First-principles data

Ni diffusion along the Σ5 (210)[001] symmetric tilt grain boundary in fcc Ag; GGA-PBEsol (remark: the same calculation in r2SCAN missed its lab check; may depend on the cell's width); E_seg relative to the most stable bulk Ag site (negative = bound): -0.29 eV